Crystal  Space group  Functional  Theoretical least direct gap [eV]
SnICl  Pnma  hybrid DFT (HSE06)  3.15
ThNI  P4/nmm  hybrid DFT (HSE06)  3.72